Calculated properties

formula	space group	system	method	remark	result
interstitial H in amorphous In2O3	-	mean over sites	HISS	a learned potential made the glass; not checked against measurements; some of its traps are shallow in r2SCAN, and may ionise in a larger cell	energy as a hydroxyl beside two trapped electrons less that as a hydride (charge -1) -0.48 eV
H2O adsorbed on bare Ag(111)	-	coverage 0.87 per nm², intact	rev-vdW-DF2	the same calculation in r2SCAN+rVV10 missed its lab check	adsorption energy (negative if bound) -0.25 eV
D513 Ni2Al3(11-20) roughened by 0.5 monolayer of its own atoms on random lattice sites	-	mean of 2 samples, 135 Å² surface cell	PBEsol + Boltzmann transport	the same calculation in r2SCAN missed its lab check on pure metals	diffuseness 1 - p of electron scattering (share of drift momentum lost, 0 if specular) 0.857; added resistivity times thickness per surface of a thick film (averaged over current directions) 23.82 μΩ cm nm; added resistivity times thickness per surface of a thick film (current along [0001]) 27.39 μΩ cm nm; added resistivity times thickness per surface of a thick film (current along [1-100]) 20.24 μΩ cm nm
bare monoclinic HfO2(-111)	-	surface Hf atom (bonded to 6 O and H; 0.8 Å below the adsorbate-free surface's top heavy atom; one of 2 alike) beside reacted trisilylamine (split into SiH3 (on O) and H6NSi2 (on Hf)), coverage 0.76 per nm²	r²SCAN ΔSCF on r²SCAN+rVV10 geometries	its lab check passed, but had no case like this; other products may be lower; less sure for a transition metal in a compound	core-level Hf 4f7/2 binding-energy shift (relative to the substrate's own line) -0.15 eV; initial-state part of the Hf 4f7/2 shift (relative to the substrate's own line) -0.25 eV; final-state (screening) part of the Hf 4f7/2 shift (relative to the substrate's own line) 0.10 eV
Ti:Hf$_{0.5}$Zr$_{0.5}$O$_{2}$ in the antipolar Pbca phase, 6.25 cation% Ti	-	clamped to the polar phase's (111) plane at -1% biaxial strain, in its own lowest orientation, one quasi-random Hf15Zr15Ti2O64 cell	DFT (r2SCAN)	not checked against measurements	shortest edge of the pseudocubic cell 4.994 Å; middle edge of the pseudocubic cell 5.051 Å; longest edge of the pseudocubic cell 5.224 Å
rutile titanium dioxide	-	Al$_\text{i}$ defect	DD-RSH-CAM	a lower state may be missing; this method missed its lab check	transition level above valence band (+3/+2) 3.33 eV; transition level below conduction band (+3/+2) 0.76 eV
bare TiN(100)	-	tetrakis(dimethylamido)hafnium adsorbed on a full inhibitor layer of butanethiol (bound by BuSH → C4H9S* + ½ H2; 5.6 per nm²), 1.78 nm² cell, gas at 10 Pa	transition-state theory on rev-vdW-DF2//r²SCAN+rVV10	not checked against measurements; its electronic state is in doubt; the reference layer relaxed to a lower form; with estimated vibrations	log10 of the equilibrium fractional coverage by the intact molecule, ignoring reactions (250 °C) -11.5
regular Si-Si bond with added F near the interface of SiO2 on Si(001)	-	0.2 Å into the amorphous SiO2 from interface 2	HISS	one site in one model; the passivant doesn't stay bonded at the defect; the same calculation in HSE06 missed its lab check	transition level above valence band of Si (+1/-1) 0.89 eV
an adlayer of PtCp on Si-terminated PtSi(011) (axes b < a < c)	-	1.58 nm² cell	rev-vdW-DF2	-	work function (3.2 per nm²) 3.99 eV; mean Bader charge per adsorbate (3.2 per nm²) -0.73 e; work function (5.1 per nm²) 4.48 eV; mean Bader charge per adsorbate (5.1 per nm²) -0.67 e
amorphous InGaZnO4 (cooled at 270 K/ps)	-	O atom (bonded to 3 In; 3.17 Å from the defect) at an O vacancy holding two H (charge 0; as two H on metals; the missing O was bonded to 2 In, 1 Ga and 1 Zn; nearest metals Ga at 1.8 Å, In at 2.2 Å, In at 2.3 Å, Zn at 2.3 Å and In at 3.6 Å)	HSE06 on r²SCAN geometries	such values missed their lab check; a learned potential made the glass	quadrupole coupling C_Q of ¹⁷O 4.95 MHz
hexagonal cadmium sulfide	No. 186	(0001) ESF	PBEsol on r²SCAN geometries	-	step in an electron's potential energy across the fault (going towards the cation face) -0.102 eV
cubic cobalt monosilicide	No. 198	Rh$_\text{Si}$ defect	DFT (PBEsol)	it's magnetic in only some functionals	local magnetic moment of the Rh defect atom along the cell's 0.00 μB
C–Nb pair (neutral atoms, isolated)	-	lowest electronic state found, spin-unrestricted	scalar-relativistic r²SCAN	-	net number of unpaired spins (0.125 Å apart) 1; net number of unpaired spins (0.15 Å apart) 1; net number of unpaired spins (0.2 Å apart) 1; net number of unpaired spins (0.25 Å apart) 1; net number of unpaired spins (0.3 Å apart) 3; net number of unpaired spins (0.35 Å apart) 3
unsupported 7-cation-layer (001) slab cleaved from ferroelectric o-Hf$_{0.5}$Zr$_{0.5}$O$_{2}$ (Pca21)	-	polar axis c, Hf and Zr in alternate planes, bare, faces named by its polarization as cut	r²SCAN+rVV10	not checked against measurements; the film left that phase as it relaxed, and what it became depends on the search	mean bond length of O bound to 2 cations (at the polarization's positive face) 2.02 Å; mean Bader charge of O bound to 2 cations (at the polarization's positive face) -1.27 e; mean bond length of O bound to 3 cations (at the polarization's positive face) 2.10 Å; mean Bader charge of O bound to 3 cations (at the polarization's positive face) -1.32 e
zinc-blende SiGe	No. 216	migration of the antimony interstitial, an ordered alloy, path: the lowest for long-range travel within one plane, charge -1	DFT (r2SCAN)	not checked against measurements	migration barrier 0.93 eV
cubic nickel monoaluminide	No. 221	vacancy-mediated migration of magnesium, on Al's site, paired with a vacancy of Al, rich limits set by the pure elements or spontaneous vacancies, ignoring other compounds	RPBE on r²SCAN geometries	the same calculation in r2SCAN missed its lab check; an upper bound; diffusion in real samples may be far faster	activation energy of diffusion with equilibrium vacancies (Ni-rich) 2.50 eV; activation energy of diffusion with equilibrium vacancies (Al-rich) 3.54 eV
cubic IrAl	No. 221	isolated 0.21 nm thick (110) slab, 1 atomic layer, 300 K, current along [1-10]	DFT (r2SCAN)	not checked against measurements; magnetic here, unlike the bulk, perhaps spuriously	ballistic conductance per width 3.92 G₀/nm; ballistic conductance per cross-sectional area 1.43 ×10¹⁵ S/m²; ratio to the bulk's ballistic conductance per area 4.69; ratio to the bulk's conductivity (at the same constant relaxation time) 5.98; share of the ballistic conductance in the majority spin channel 47 %
the reaction 2 Ni(acac)2(g) + SiHCl3(g) + 3 H2(g) → Ni2Si(s) + 4 CH3C(O)CHCCH2(g) + 3 HCl(g) + 4 H2O(g)	-	acac: acetylacetonate	rev-vdW-DF2	this method missed its lab check, putting depositions too far uphill	electronic reaction energy 7.39 eV; reaction free energy with each gas at 1 bar (200 °C) 2.53 eV; reaction free energy with each gas at 1 bar (300 °C) 1.55 eV; reaction free energy with each gas at 1 bar (400 °C) 0.59 eV
freestanding (001)-oriented monoclinic ZrO$_{2}$ (P21/c) thin film with a thickness of 8 cation layers	-	in-plane lattice relaxed, with areas as cut, bare	r²SCAN+rVV10	not checked against measurements	effective coordination number in cation layer 1 (counted from the surface, mean of both faces) 4.9; effective coordination number in cation layer 2 (counted from the surface, mean of both faces) 6.1; effective coordination number in cation layer 3 (counted from the surface, mean of both faces) 6.4; effective coordination number in cation layer 4 (counted from the surface, mean of both faces) 6.5
CH$_{2}$ on Ir(111)	-	-	rev-vdW-DF2	some starts fell apart, so it may be short-lived	shortest bond from adsorbate C to surface Ir 2.07 Å; C-H bond length within the adsorbate 1.10 Å
nitrogen-on-oxygen substitutional defect in amorphous indium-gallium-zinc oxide (In:Ga:Zn molar ratio of 3:1:1)	-	mean over sites, Fermi level at the conduction band minimum, against ½N2 and ½O2	DFT (r2SCAN)	a learned potential made the glass; not checked against measurements, and a related check on crystals missed	formation energy (charge +1) 5.11 eV; formation energy (charge -1) 4.39 eV
otherwise H-terminated Si(001)-2×1	-	band of the bend of SiH bonded to Ge and two Si (2 modes per cell) at the reacting site after the step Cl* + H* → HCl(g) (with one atom from each of two neighbouring top atoms that aren't dimerised (SiH-Cl and GeH-H); each site atom also has an outer H), 2.4 nm² cell	DFT (PBEsol)	not checked against measurements; the product may have lower forms	infrared intensity (per cell, field normal to the surface) 0.1 km/mol
reaction Al(N(CH3)2)(CH3)2* → Al(N(CH3)2)(CH3)* + CH3* on Mo(110)	-	-	RPBE//rev-vdW-DF2	this method puts whole depositions too far uphill	reaction energy (each species adsorbed separately) -0.53 eV
transition state of the gas-phase reaction Al(CH3CH(CH3)O)(CH3)2 + SiH3NHSiH3 → Al(N(SiH3)2)(CH3)2 + CH3CH(CH3)OH	-	singlet path; second reactant: a molecular model of an imide bridge; surface modeled: silicon nitride	ωB97X-D3(BJ)	-	Al-O distance (breaking bond) 1.87 Å; Al-O Mayer bond order (breaking bond) 0.68; H-N distance (breaking bond) 1.31 Å; H-N Mayer bond order (breaking bond) 0.41; Al-N distance (forming bond) 1.98 Å; Al-N Mayer bond order (forming bond) 0.57
AlMe3 adsorbed on AlN(10-10), with one F on each top Al and one H on each top N	-	coverage 1.08 per nm², intact	r²SCAN+rVV10	not checked against measurements; counts from the monomer, though the vapour can be largely dimers	adsorption energy (negative if bound) -0.96 eV
a-Ga-Zn-O (cation ratio Ga:Zn = 1:2)	-	Zn atom (bonded to 4 O; 3.82 Å from the defect) at interstitial H (charge +1; as a hydroxyl; nearest metals Ga at 2.4 Å, Zn at 2.4 Å, Zn at 2.4 Å, Zn at 2.7 Å and Zn at 2.9 Å)	LAK on r²SCAN geometries	such values missed their lab check; a learned potential made the glass; includes a lasting rearrangement of the glass	quadrupole coupling C_Q of ⁶⁷Zn 30.8 MHz
RhI3 adsorbed on Si-terminated MnP-type RhSi(011) (axes b < a < c)	-	-	detailed balance with unit sticking on r²SCAN+rVV10//rev-vdW-DF2	the same calculation in rev-vdW-DF2 missed its lab check on binding energies	log10 of the desorption rate constant in s⁻¹ (200 °C) -39.0; log10 of the desorption rate constant in s⁻¹ (300 °C) -29.1; log10 of the desorption rate constant in s⁻¹ (400 °C) -22.1
(Zn, V) co-doped layered hexagonal AlN with 33.3% Zn and 16.7% V on the cation sites, layers held flat	-	stress-free, one quasi-random Al24Zn16V8N48 cell	r²SCAN+rVV10	not checked against measurements	energy relative to the wurtzite phase 178.4 meV per formula unit
P42/nmc tetragonal HfO$_{2}$, Ga on 18.8% of cation sites, compensating O vacancies on 4.69% of O sites	-	stress-free, one quasi-random Hf26Ga6O61 cell	hybrid DFT (HSE06)	not checked against measurements; the tetragonal cell is distorted, and is tetragonal only on average	mean optical permittivity 4.22
single Cu adatom at a B-type step on Cu(111) with W in every other edge site	-	-	DFT (PBEsol)	the same calculation in r2SCAN+rVV10 missed its lab check on metal adatoms; the adatom is partly embedded, or the surface buckles under it; the added element's arrangement is assumed	adsorption energy at the step's foot, from the free atom (negative if bound) -4.077 eV
substitutional Gd atom occupying the Hf site at the (011) wall between head-to-tail 90° domains in polar orthorhombic HfO$_{2}$ (Pca21)	-	a twin that exchanges b and c, by the operation (a,c,b), charge -1, defect at (0, 0, 0) of the non-polar parent's cell, one defect per 74 Å² of wall	r²SCAN+rVV10	not checked against measurements; the periodic cell distorts the wall's potential step; uncorrected for its images' field, which can attract the wall	size of its energy difference between the two domains 0.000 eV
SiO2 on the polar faces of 4H-SiC (model 4)	-	C atom (bonded to 1 C at 1.60 Å and 3 Si at 1.88 to 1.92 Å; 1.2 Å from the defect's centre; 1.3 Å into the 4H-SiC from the interface at the Si face (0001) of 4H-SiC) at a regular C-C bond with added H (charge -1; 0.5 Å into the 4H-SiC from the interface at the Si face (0001) of 4H-SiC) in a stack	PBEsol ΔSCF on HSE06 geometries	atoms' shifts narrowly missed their lab check; one small model of the interface; the named bond stays whole, and another breaks	core-level C 1s binding-energy shift (relative to the mean line inside the 4H-SiC without the defect) 0.08 eV; initial-state part of the C 1s shift (relative to the mean line inside the 4H-SiC without the defect) -0.13 eV; final-state (screening) part of the C 1s shift (relative to the mean line inside the 4H-SiC without the defect) 0.21 eV